When Cu5Na2Si4O14 (P-1, No. 2) is calculated with Boltzmann equation in r²SCAN+U, the coherence fraction κ_C/κ_L at 300 K (r2SCAN+U, BTE) is 9.67 % and the mean relative phonon linewidth at 300 K (BTE, r2SCAN+U) is 2.00 %.
When MgCe4N5 (I4/m, No. 87) is calculated with r2SCAN meta-GGA, the formation energy from the elements is -1.48 eV atom⁻¹.
When YHS (P-6m2, No. 187) is calculated with r²SCAN, from the elastic constants, the compressional wave speed in the polycrystal is 6.63 km s⁻¹, the polycrystalline shear wave velocity v_s is 4.07 km s⁻¹ and the Θ_D (elastic) is 539 K.
When Au3Pd2Sr3 (Cmcm, No. 63) is calculated with r2SCAN meta-GGA, the K_0 is 41 GPa.
We ran r²SCANh, of the electrons alone, at long wavelengths on TaTiLuO6 (P21/c, No. 14) and found that its birefringence δ is 0.092 and its RI is 2.146.
When the (105) surface of Sr2Cu2ZnO2S2 (I4/mmm) is calculated with r2SCAN meta-GGA, the surface energy per unit area is 0.74 J/m².
When Ru7Mo (P-6m2, No. 187) is calculated with r2SCAN meta-GGA, the crystal density is 12.15 g/cc, the E_hull (compound itself excluded from the hull) is -11 meV atom⁻¹, the cohesive energy is 6.25 eV atom⁻¹ and the N(E_F) is 0.75 per eV per atom.
We ran HSE06 hybrid DFT on Ni3LiO4 (C2/m, No. 12) and found that its Λ_50 at 300 K (phonon BTE, HSE06) is 48.2 nm and its HSE06-BTE ratio of four-phonon to total scattering for heat-conducting modes at T = 300 K is 11.9 %.
We ran phonons at Γ and the response to a field (r²SCAN+rVV10) on SnCuLa3Se7 (P63, No. 173) and found that its relative permittivity ε_r (static, AMSET input) is 16.7 and its effective PO phonon energy ħω_PO is 21 meV.
When In3Mg5Na2 (I4/mmm, No. 139) is calculated with linear response in r²SCAN, the electron-phonon coupling strength is 0.30.
We ran r2SCAN meta-GGA on TcSrN3 (C2/c, No. 15) and found that its interband spacing to the next-higher band at the electron band edge is 0.20 eV, its minimum VB1–VB2 splitting over states near the VBM is 0.04 eV, its hole effective mass in the lightest direction is 3.31 m₀, its highest hole effective mass in any crystal direction is 5.94 m₀, its energy separation between the VBM and the opposite-spin valence band edge is 0.00 eV and its splitting between the top two valence bands at the VBM is 0.20 eV.
We ran r2SCAN meta-GGA on Cu2Ni5Ta (I4/mmm, No. 139) and found that its formation energy from the elements is -0.15 eV atom⁻¹.